First-principles data

r2SCAN+rVV10 with HSE06 band edges run on Ta(110) bonded to BaO(001) finished: Ec − EF at the interface = -0.352 eV
r2SCAN+rVV10 with HSE06 band edges run on SnNb2O6(11-1) (C2/c) covered by Au(111) (Fm-3m), fit 2 (remark: this method failed a lab check: a barrier's change between two metals on one substrate) finished: Ec − EF at the interface = 1.30 eV, EF − Ev at the interface = 1.18 eV